Within r²SCAN, a freestanding 1.1-nm-thick (100)-oriented thin film of CoSi (cobalt monosilicide) (P213) (20 atomic planes, top and bottom Co/Si-terminated and truncated 1.32 Å above the next Co/Si plane) (remark: magnetic here, unlike the bulk, perhaps spuriously; functionals differ widely on its moments) is found to have an electronic density of states at the Fermi energy, N(EF) of 0.283 states/(eV atom).